MnFeAl (I4mm) by r2SCAN meta-GGA => σ_abs/V for a small spherical nanoparticle in water at λ = 400–700 nm 19 μm²/μm³, σ_abs/V for a small spherical nanoparticle in water at λ = 700–1350 nm 7.3 μm²/μm³
Y2ScAuO (P4/mmm) by r2SCAN meta-GGA => σ_abs/V for a small spherical nanoparticle in water at λ = 400–700 nm 23 μm²/μm³, σ_abs/V for a small spherical nanoparticle in water at λ = 700–1350 nm 6.4 μm²/μm³
NiAs-type ZrTe (P63/mmc) by r2SCAN meta-GGA => σ_abs/V for a small spherical nanoparticle in water at λ = 400–700 nm 18 μm²/μm³, σ_abs/V for a small spherical nanoparticle in water at λ = 700–1350 nm 5.5 μm²/μm³
Ba2AuGe (#11) by r2SCAN meta-GGA => σ_abs/V for a small spherical nanoparticle in water at λ = 400–700 nm 22 μm²/μm³, σ_abs/V for a small spherical nanoparticle in water at λ = 700–1350 nm 6.8 μm²/μm³
LaCu4Ag (#216) by r2SCAN meta-GGA => σ_abs/V for a small spherical nanoparticle in water at λ = 400–700 nm 18 μm²/μm³, σ_abs/V for a small spherical nanoparticle in water at λ = 700–1350 nm 7.6 μm²/μm³
BaRh2B2 (I4/mmm) by r2SCAN meta-GGA => σ_abs/V for a small spherical nanoparticle in water at λ = 400–700 nm 16 μm²/μm³, σ_abs/V for a small spherical nanoparticle in water at λ = 700–1350 nm 8.3 μm²/μm³
Zr2Ta (#8) by r2SCAN meta-GGA => σ_abs/V for a small spherical nanoparticle in water at λ = 400–700 nm 17 μm²/μm³, σ_abs/V for a small spherical nanoparticle in water at λ = 700–1350 nm 4.0 μm²/μm³
ScCo4Cu (#216) by r2SCAN meta-GGA => σ_abs/V for a small spherical nanoparticle in water at λ = 400–700 nm 16 μm²/μm³, σ_abs/V for a small spherical nanoparticle in water at λ = 700–1350 nm 3.4 μm²/μm³
La2YBi3 (Immm) by r2SCAN+rVV10 => σ_abs/V for a small spherical nanoparticle in water at λ = 400–700 nm 11 μm²/μm³, σ_abs/V for a small spherical nanoparticle in water at λ = 700–1350 nm 4.5 μm²/μm³
TiRh5 (#65) by r2SCAN meta-GGA => σ_abs/V for a small spherical nanoparticle in water at λ = 400–700 nm 7.3 μm²/μm³, σ_abs/V for a small spherical nanoparticle in water at λ = 700–1350 nm 2.4 μm²/μm³
Ti3WMo2B4 (#38) by r2SCAN meta-GGA => σ_abs/V for a small spherical nanoparticle in water at λ = 400–700 nm 11 μm²/μm³, σ_abs/V for a small spherical nanoparticle in water at λ = 700–1350 nm 4.2 μm²/μm³
Ba3Zn2Ga3 (#63) by r2SCAN meta-GGA => σ_abs/V for a small spherical nanoparticle in water at λ = 400–700 nm 15 μm²/μm³, σ_abs/V for a small spherical nanoparticle in water at λ = 700–1350 nm 6.3 μm²/μm³
NiCu5Zn2 (#55) by r2SCAN meta-GGA => σ_abs/V for a small spherical nanoparticle in water at λ = 400–700 nm 22 μm²/μm³, σ_abs/V for a small spherical nanoparticle in water at λ = 700–1350 nm 3.3 μm²/μm³
Zn8Ga6Al (#148) by r2SCAN meta-GGA => σ_abs/V for a small spherical nanoparticle in water at λ = 400–700 nm 4.1 μm²/μm³, σ_abs/V for a small spherical nanoparticle in water at λ = 700–1350 nm 1.3 μm²/μm³
Ag6Au2Zn (C2/m) by r2SCAN meta-GGA => σ_abs/V for a small spherical nanoparticle in water at λ = 400–700 nm 34 μm²/μm³, σ_abs/V for a small spherical nanoparticle in water at λ = 700–1350 nm 1.2 μm²/μm³
CaGa3Ge (#8) by r2SCAN meta-GGA => σ_abs/V for a small spherical nanoparticle in water at λ = 400–700 nm 9.9 μm²/μm³, σ_abs/V for a small spherical nanoparticle in water at λ = 700–1350 nm 3.5 μm²/μm³